Calculated properties

| formula | symmetry | system | lab value | theory | result |
|---|---|---|---|---|---|
| In1 Mg2 N4 P1 | Pmn2$_1$ | - | - | r2SCAN | mass per unit volume 4.37 g/cm³; signed distance to the hull of all other phases (positive above) 8 meV/atom; cohesive energy E$_c$ 4.41 eV per atom |
| Ca1 F6 Mo1 | R$\bar{3}$ | - | - | r²SCAN+U | mass per unit volume 3.18 g/cm³; signed distance to the hull of all other phases (positive above) -29 meV/atom |
| Au1 La2 Ni2 | Cmmm | - | - | r2SCAN | mass per unit volume 9.18 g/cm³; signed distance to the hull of all other phases (positive above) 11 meV/atom; cohesive energy E$_c$ 4.62 eV per atom; total density of states (TDOS) at E$_F$ 0.75 per eV per atom |
| Mg1 N1 Y2 | Cmcm | no spin | - | r2SCAN | mass per unit volume 4.23 g/cm³; cohesive energy E$_c$ 4.65 eV per atom; total density of states (TDOS) at E$_F$ 0.591 per eV per atom |
| Mg1 Se4 Y2 | Fd$\bar{3}$m | - | - | r2SCAN | mass per unit volume 4.37 g/cm³; signed distance to the hull of all other phases (positive above) 2 meV/atom; cohesive energy E$_c$ 4.85 eV per atom |
| Ag1 Cu2 S4 Ta1 | P$\bar{4}$2m | - | - | r2SCAN | mass per unit volume 4.93 g/cm³; signed distance to the hull of all other phases (positive above) -10 meV/atom; cohesive energy E$_c$ 4.49 eV per atom |
| TlMn2Cl6 | P-31m | - | - | r²SCAN+U+rVV10 | mass per unit volume 3.92 g/cm³; signed distance to the hull of all other phases (positive above) 49 meV/atom; total density of states (TDOS) at E$_F$ 0.09 per eV per atom |
| Cr5 Se8 Zn1 | F$\bar{4}$3m | - | - | r2SCAN | mass per unit volume 5.38 g/cm³; signed distance to the hull of all other phases (positive above) 27 meV/atom; cohesive energy E$_c$ 3.62 eV per atom; total density of states (TDOS) at E$_F$ 0.40 per eV per atom |
| wolframite InTaO4 | P2/c | - | - | r²SCAN+rVV10 | mass per unit volume 8.31 g/cm³; signed distance to the hull of all other phases (positive above) -62 meV/atom; cohesive energy E$_c$ 6.41 eV per atom |
| B1 Ba1 Ru1 | P4/nmm | - | - | r2SCAN | mass per unit volume 5.36 g/cm³; signed distance to the hull of all other phases (positive above) -4 meV/atom; cohesive energy E$_c$ 5.15 eV per atom; total density of states (TDOS) at E$_F$ 0.55 per eV per atom |
| Cd1 Mg5 S6 | P31m | - | - | r2SCAN | mass per unit volume 2.55 g/cm³; signed distance to the hull of all other phases (positive above) 19 meV/atom; cohesive energy E$_c$ 3.79 eV per atom |
| Cd1 Cu2 S1 Se3 Si1 | Cm | - | - | r2SCAN | mass per unit volume 5.18 g/cm³; signed distance to the hull of all other phases (positive above) 7 meV/atom; cohesive energy E$_c$ 3.52 eV per atom |
| Na2Y2B2TeO10 | P21/c | - | density = 4.339 g/cm³ (calculated from X-ray cell, X-ray diffraction) | r²SCAN+rVV10 | mass per unit volume 4.36 g/cm³; signed distance to the hull of all other phases (positive above) -16 meV/atom; cohesive energy E$_c$ 5.90 eV per atom |
| Cu2Al2TeS3 | C2 | - | - | r2SCAN | mass per unit volume 4.14 g/cm³; signed distance to the hull of all other phases (positive above) 46 meV/atom; cohesive energy E$_c$ 4.05 eV per atom |
| fcc Y | - | - | Y (P63/mmc): density = 4.472 g/cm³ (293 K), cohesive energy = 4.37 eV per atom (0 K) | r2SCAN | mass per unit volume 4.45 g/cm³; signed distance to the hull of all other phases (positive above) 87 meV/atom; cohesive energy E$_c$ 4.03 eV per atom; total density of states (TDOS) at E$_F$ 1.64 per eV per atom |
| TaNiAs | Pnma | - | - | LDA | mass per unit volume 12.90 g/cm³; signed distance to the hull of all other phases (positive above) 12 meV/atom; total density of states (TDOS) at E$_F$ 0.13 per eV per atom |
| Pd7Tl | Fm-3m | - | - | r2SCAN | mass per unit volume 12.56 g/cm³; signed distance to the hull of all other phases (positive above) 18 meV/atom; cohesive energy E$_c$ 3.95 eV per atom; total density of states (TDOS) at E$_F$ 1.41 per eV per atom |
| Ag1 Fe3 | Pm$\bar{3}$m | - | - | r2SCAN | mass per unit volume 8.51 g/cm³; signed distance to the hull of all other phases (positive above) 331 meV/atom; cohesive energy E$_c$ 3.89 eV per atom; total density of states (TDOS) at E$_F$ 1.08 per eV per atom |
| Ge1 Se2 | Fd$\bar{3}$m | - | Ge1 Se2 (amorphous): density = 4.22 g/cm³; Ge1 Se2 (phase not stated): cohesive energy = 3.14 eV per atom (heats of formation) | r2SCAN | mass per unit volume 5.52 g/cm³; signed distance to the hull of all other phases (positive above) 183 meV/atom; cohesive energy E$_c$ 3.11 eV per atom |
| Ga2 O7 Si2 | C2/c | - | - | r²SCAN+rVV10 | mass per unit volume 4.26 g/cm³; signed distance to the hull of all other phases (positive above) 23 meV/atom; cohesive energy E$_c$ 5.86 eV per atom |
| PbIn2Te2Se2 | Cccm | - | - | r²SCAN+rVV10 | mass per unit volume 6.40 g/cm³; signed distance to the hull of all other phases (positive above) 28 meV/atom; cohesive energy E$_c$ 3.22 eV per atom |
| Gd2Ni2O5 | Cc | - | - | r²SCAN+U | mass per unit volume 7.33 g/cm³; signed distance to the hull of all other phases (positive above) 122 meV/atom |
| Ag8In | I4/mmm | - | - | r2SCAN | mass per unit volume 10.15 g/cm³; signed distance to the hull of all other phases (positive above) 7 meV/atom; cohesive energy E$_c$ 2.84 eV per atom; total density of states (TDOS) at E$_F$ 0.26 per eV per atom |
| Cr2 O4 Si1 | Fddd | - | - | r2SCAN | mass per unit volume 4.27 g/cm³; signed distance to the hull of all other phases (positive above) 113 meV/atom; cohesive energy E$_c$ 5.63 eV per atom |